formula	symmetry	case	theory	volume [Å³ per atom]
SnCoMnHf	F-43m	-	BEEF-vdW	15
Ga2Al4AsBi5	P3m1	-	r2SCAN	30
tin ditelluride	Pa-3	biaxial ε∥ = -3%, (111) plane	PET-OMat-S (machine-learned potential)	36
GaPdRhNi	F-43m	biaxial ε∥ = -1%, (001) plane	PBEsol	13